First-principles data

[transition-state theory on r²SCAN+rVV10] a-SiO₂ with a surface OH coverage of 4.1 per nm², reaction O-[C3H9Si]* + Hf(OiPr)4 → O-Hf(OiPr)3* + [C3H9Si]OiPr (Hf(OiPr)4 = tetraisopropoxohafnium) at a full inhibitor layer of (dimethylamino)trimethylsilane (bound by SiMe3(NMe2) + H* → SiC3H9* + C2H7N; 2.8 per nm²), less one molecule per cell,, surface cell area 1.45 nm², p = 10 Pa (remark: not checked against measurements; crowded by its periodic images; from a constrained structure, not a true saddle; one patch of a glass that a learned potential made; the slab has a lower form; the top may be a constrained point on the way into the layer; with estimated vibrations): log10 A (s⁻¹), reaction from the adsorbed state, 250 °C = 10.8, log10 of the forward rate constant from the adsorbed state (s⁻¹) at 250 °C = 5.9
[transition-state theory on r²SCAN+rVV10] bare Ru(0001), reaction Et2S → C2H5S* + C2H5* (Et2S = diethyl sulfide), 1.01 nm² cell, gas at 10 Pa (remark: this method missed its lab check on sticking probabilities; a lower path may exist; with estimated vibrations): log10 A (s⁻¹), reaction from the adsorbed state, 250 °C = 12.9, log10 of the forward rate constant from the adsorbed state (s⁻¹) at 250 °C = 5.5
[transition-state theory on r²SCAN+rVV10] bare (100) face of TiN, reaction [C4H9O3P]H* + MoOCl4 → [C4H9O3P]MoOCl3* + HCl at a full inhibitor layer of butylphosphonic acid (bound by BuPO3H2 → PC4H10O3* + ½ H2; 5.6 per nm²), surface cell area 1.78 nm², p = 10 Pa (remark: not checked against measurements; each molecule is taken to wait as the bound ion; from a constrained structure, not a true saddle; its electronic state is in doubt; the adsorbed precursor is ionized, so this holds only at about one per cell; with estimated vibrations): log10 A (s⁻¹), reaction from the adsorbed state, 400 °C = 10.9, log10 of the forward rate constant from the adsorbed state (s⁻¹) at 400 °C = -35.0
[transition-state theory on r²SCAN+rVV10] bare tungsten(110), reaction SiMe2(nOct)(NMe2) → SiC11H26N* + CH3* (SiMe2(nOct)(NMe2) = (dimethylamino)dimethyl(octyl)silane), surface cell area 1.48 nm², p = 10 Pa (remark: this method missed its lab check on sticking probabilities; crowded by its periodic images; with estimated vibrations): log10 A (s⁻¹), reaction from the adsorbed state, 250 °C = 11.4, log10 of the forward rate constant from the adsorbed state (s⁻¹) at 250 °C = 6.3
[transition-state theory on r²SCAN+rVV10] a-Si₃N₄ surface bearing 4.3 NH₂ groups and 4.3 NH groups per nm², reaction MoOF4 → MoOF3* + F* at a full inhibitor layer of acetylacetone (enol) (bound by Hacac + NH2* → C5H7O2* + NH3; 3.4 per nm²), less one molecule per cell,, surface cell area 1.16 nm², p = 10 Pa (remark: not checked against measurements; an unconfirmed saddle; its edge-sharing tetrahedra may be unusually reactive; one patch of a glass that a learned potential made; other bonds change too; the slab has a lower form; with estimated vibrations): log10 A (s⁻¹), reaction from the adsorbed state, 400 °C = 11.2, log10 of the forward rate constant from the adsorbed state (s⁻¹) at 400 °C = -4.0
[transition-state theory on r²SCAN+rVV10] a-HfO₂ with a surface OH coverage of 6.7 per nm², reaction SiMe3Cl → SiMe3* + Cl* (SiMe3Cl = chlorotrimethylsilane), surface cell area 1.19 nm², p = 10 Pa (remark: this method missed its lab check on sticking probabilities; a lower path may exist; one patch of a glass that a learned potential made; with estimated vibrations): log10 A (s⁻¹), reaction from the adsorbed state, 250 °C = 11.2, log10 of the forward rate constant from the adsorbed state (s⁻¹) at 250 °C = 2.2